DFT results

Compound  Symmetry  System  Functional  Remark  Result  measured
cubic BaZrO3  Pm-3m  -1.6% biaxial strain parallel to (110)  PBE  -  lowest zone-center optical phonon frequency (negative if imaginary) 91.79 cm-1; average high-frequency dielectric constant 4.877  unstrained BaZrO3 (Pm-3m): electronic permittivity 4
ZrNbMo2N4  P2/m  -  PBEsol  -  lowest zone-center optical phonon frequency (negative if imaginary) -50.57 cm-1  -
Sn3N4  I-43d  -  PBEsol  -  lowest zone-center optical phonon frequency (negative if imaginary) 72.33 cm-1  -
GeSi5  P3m1  at 2 GPa  GFN1-xTB (tight binding)  -  lowest zone-center optical phonon frequency (negative if imaginary) 50.45 cm-1  -
CoIn2TiN4  P-6m2  -  PET-OMat-S (machine-learned potential)  -  lowest zone-center optical phonon frequency (negative if imaginary) 47.81 cm-1  -
MoSSe  P-6m2  sheared by +2.25% between the [11-20] and [1-100] axes  SevenNet-0+D3(BJ) (machine-learned potential)  -  lowest zone-center optical phonon frequency (negative if imaginary) 19.56 cm-1  -
GaAlNP  P3m1  -1% biaxial strain parallel to (10-10)  PBEsol  -  lowest zone-center optical phonon frequency (negative if imaginary) 106.5 cm-1  -
InBN2  P3m1  -  PET-OMat-S (machine-learned potential)  -  lowest zone-center optical phonon frequency (negative if imaginary) 166.6 cm-1  -
ordered Zr0.5Ti0.5O2  C2/m  +0.75% biaxial strain parallel to (010)  PBEsol  -  lowest zone-center optical phonon frequency (negative if imaginary) 108.9 cm-1  -
PtNiSn2  P-3m1  -  PET-OMat-S (machine-learned potential)  -  lowest zone-center optical phonon frequency (negative if imaginary) 113.6 cm-1  -
HgZnSTe  R3m  P = 8 GPa  Stillinger-Weber (force field)  -  lowest zone-center optical phonon frequency (negative if imaginary) 60.19 cm-1  -
ordered Hg0.5Zn0.5Se  P3m1  -  PET-OMat-S (machine-learned potential)  -  lowest zone-center optical phonon frequency (negative if imaginary) 33.04 cm-1  -
WSe2  -  2D form, both in-plane lattice constants changed by +4%  Stillinger-Weber (force field)  -  lowest zone-center optical phonon frequency (negative if imaginary) 174.5 cm-1  -
LaYAl2O6  P-3m1  -  MACE-MPA-0+D3(BJ) (machine-learned potential)  -  lowest zone-center optical phonon frequency (negative if imaginary) 99.24 cm-1  -
zinc-blende GaSb  F-43m  [111] axis strained uniaxially by +3%  LDA  -  lowest zone-center optical phonon frequency (negative if imaginary) 219.6 cm-1  -
SrPbTiSnO6  Pmm2  -  LDA  -  lowest zone-center optical phonon frequency (negative if imaginary) -70.09 cm-1  -
Mn3PdFe3  R3  -  PET-OMat-S (machine-learned potential)  -  lowest zone-center optical phonon frequency (negative if imaginary) 125.1 cm-1  -
cubic perovskite KNiF3  -  -  r²SCAN  doubtful  lowest zone-center optical phonon frequency (negative if imaginary) 157.5 cm-1  -
CaMg2Sb2  P-3m1  -  PBEsol  -  lowest zone-center optical phonon frequency (negative if imaginary) 81.79 cm-1  -
2H-AlN  -  (0001) biaxial strain, ε∥ = +1.5%, ε⊥ = 0  PBE  -  lowest zone-center optical phonon frequency (negative if imaginary) 240.4 cm-1; average high-frequency dielectric constant 4.605  unstrained AlN (P63mc): electronic permittivity 4.6
Pb2ZrSnO6  P4/mmm  -  PBE  -  lowest zone-center optical phonon frequency (negative if imaginary) -126.0 cm-1  -
ordered Ga0.75Al0.25Sb  P-4m2  -  PBEsol  -  lowest zone-center optical phonon frequency (negative if imaginary) 50.44 cm-1  -
AlB2-type VB2  P6/mmm  +1.6% uniaxial strain along [1-100], other dimensions held  PBE  -  lowest zone-center optical phonon frequency (negative if imaginary) 447.4 cm-1  -
Y2PtZn  P4/mmm  -  r²SCAN  -  lowest zone-center optical phonon frequency (negative if imaginary) 86.24 cm-1  -